[r2SCAN] niobium nitride Nb2N (space group P-31m), Cd_{i}: Cd Bader charge = -0.90 e, Cd magnetic moment = 0 μB, trace of the relaxation volume tensor = 24.0 Å^3, minimum Cd-Nb distance = 2.47 Å
[r2SCAN] titanium boride TiB2 (space group P6/mmm), vacancy-assisted Cd migration, substituting for Ti, as a complex with a vacant Ti site: Bader charge on Cd in the most stable configuration = 0.76 e, magnetic moment of Cd in the lowest-energy state = 0 μB, ΔV_rel (ground state) = 5.1 Å^3, minimum Cd-B distance in the ground state = 2.37 Å, minimum Cd-Ti distance in the ground state = 2.94 Å
[r2SCAN] wurtzite GaN (space group P63mc), Cd on Ga's site next to S on N's site, charge 0, atom: Cd with 3 N at 2.14 to 2.15 Å and 1 S at 2.42 Å, part of the defect: Cd Bader charge q (ground state) = 0.95 e
[r2SCAN] zinc blende GaP (space group F-43m), Cd_{Ga}-V_{P} complex, charge -2, atom: Cd with 3 P at 2.59 to 2.74 Å and 3 Ga at 2.74 to 3.19 Å, part of the defect: Cd Bader charge q (ground state) = 0.50 e
[r2SCAN] zinc blende CdTe (space group F-43m), V_{Te}-H_{i} complex, charge state +1: Cd Bader charge averaged over 2 atoms located 2.2 Å from the center of the defect = 0.66 e, Cd Bader charge averaged over 2 atoms located 3.9 Å from the center of the defect = 0.57 e, Te Bader charge averaged over 3 atoms located 4.2 Å from the center of the defect = -0.60 e, Te Bader charge averaged over 3 atoms located 4.3 Å from the center of the defect = -0.60 e, Te Bader charge averaged over 2 atoms located 4.7 Å from the center of the defect = -0.58 e, Cd Bader charge averaged over 2 atoms located 5.0 Å from the center of the defect = 0.59 e
[r2SCAN] nickel silicide NiSi2 (space group Fm-3m), vacancy-assisted Cd migration, substituting for Si, as a complex with a vacant Si site: Bader charge on Cd in the most stable configuration = 0.28 e, magnetic moment of Cd in the lowest-energy state = 0 μB, ΔV_rel (ground state) = -2.8 Å^3, minimum Cd-Ni distance in the ground state = 2.50 Å, minimum Cd-Si distance in the ground state = 2.71 Å
[r2SCAN] TiAlN2 (space group I41/amd), Cd on Ti's site, an ordered alloy: Cd Bader charge = 1.11 e, Cd magnetic moment = 0 μB, trace of the relaxation volume tensor = 7.7 Å^3, minimum Cd-N distance = 2.20 Å
[r2SCAN] titanium nitride TiN (space group Fm-3m), migration of the Cd interstitial: Bader charge on Cd in the most stable configuration = 0.88 e, magnetic moment of Cd in the lowest-energy state = 0 μB, ΔV_rel (ground state) = 28.4 Å^3, minimum Cd-N distance in the ground state = 2.06 Å, minimum Cd-Ti distance in the ground state = 2.32 Å